Simulation summary

## Ba2Pd4PtBi3 [P-4m2]
r2SCAN+rVV10 results
electronic density of states at the Fermi level N(E_F): 0.57 per eV per atom

## Sr2BiInS5 [Cmc21]
hybrid DFT (HSE06) results
calculated band gap: 2.3 eV